Within DFT (r2SCAN), Re<sub>2</sub>NpBa<sub>3</sub>N<sub>8</sub> in P-3m1 is found to have an atomization energy per atom of 5.62 eV per atom and a mass per unit volume of 7.54 g/cc.
Negative charge carriers (e⁻) in RhTiAs in F-43m was studied in HSE06 + spin-orbit coupling, where its absolute Seebeck coefficient S(T = 900 K) at doping level N = 1e+18 cm⁻³ equals -861 uV/K, its absolute Seebeck coefficient S(T = 900 K) at doping level N = 1e+19 cm⁻³ equals -665 uV/K, its absolute Seebeck coefficient S(T = 900 K) at doping level N = 1e+20 cm⁻³ equals -468 uV/K and its absolute Seebeck coefficient S(T = 900 K) at doping level N = 1e+21 cm⁻³ equals -283 uV/K.